Heusler MnRh2Sn by revPBE → magnetic moment 1.20 μB/atom [measured: saturation moment per atom 0.775 μB (L2_1)]
O5SiW (space group No. 107) by DFT-PBE → volume 15.0 Å³/atom
cubic GaP, +4.5% [110]/[001] shear strain by GFN1-xTB (tight binding) → energy relative to the unstrained cell 7.017 meV/atom, shear stress 2.239 GPa
NaMgF3 (space group Pnma), +4.5% uniaxial strain along [100] by DFT-r2SCAN → electron effective mass 0.54 m_e